Calculated properties

compound, symmetry, functional, electron effective mass [m₀]
zirconium cobalt bismuth antimonide Zr4Co4BiSb3, P-43m, DFT (PBEsol), 1.68
Sc2Pb4NbBiO12, Pmm2, r2SCAN meta-GGA, 0.52
ordered Sr0.5Ca0.5Au2O4, I-4, WC, 2.10
LiNCO, Cm, SCAN, 0.67